First-principles data

The reaction C4H9S* → C4H8 + S* + H* at a full inhibitor layer of butanethiol (bound by BuSH + NH2* → C4H9S* + NH3; 3.8 per nm²) on aminated monoclinic HfO2(001), with 3.8 bridging NH2 and 3.8 bridging OH per nm² (1.06 nm² cell) was studied in r²SCAN+rVV10 (remark: other bonds change too; the slab has a lower form), where its H–O separation at the saddle point for the bond that forms equals 1.26 Å, its S–C separation at the saddle point for the bond that breaks equals 2.41 Å, its C–H separation at the saddle point for the bond that breaks equals 1.42 Å and its lower bound on the imaginary frequency of the transition state equals 1370 cm-1.